Computed values

Q: What does rev-vdW-DF2 give for AlOBr [Pca21]?
A: The density is 3.35 g/cm³ and the energy above competing phases is 27 meV/atom.

Q: What does HSE06 give for A-site-ordered perovskite CaCu$_{3}$Fe$_{4}$O$_{12}$ [Im$\bar{3}$, no. 204]?
A: The band gap by HSE06 is 0.00 eV.

Task: estimate the r²SCAN result for NiPdAs [P-62m].
Answer: volume 14 Å³/atom

Task: estimate the r2SCAN+U result for NaCrTiO$_{4}$ [P1, no. 1].
Answer: largest atomic moment 2.41 μB, magnetisation 0.00 T and lead of parallel spins over the best other order -9.1 meV per magnetic atom

Task: estimate the PBE0 result for Be$_{3}$Sc$_{2}$F$_{12}$ [Pbcn, no. 60].
Answer: formation energy -3.8 eV/atom

Task: estimate the r²SCAN result for Yb2FeAl3 [R-3m].
Answer: formation energy -0.4 eV/atom

Task: estimate the r²SCAN result for ZrRu6P4 [P-6m2].
Answer: density 9.08 g/cm³, energy above competing phases 12 meV/atom, cohesive energy 5.96 eV/atom and states at Fermi level 0.36 per eV per atom

Task: estimate the GGA-PBE result for Eu4Cu2S5 [P-3m1].
Answer: formation energy -1.6 eV/atom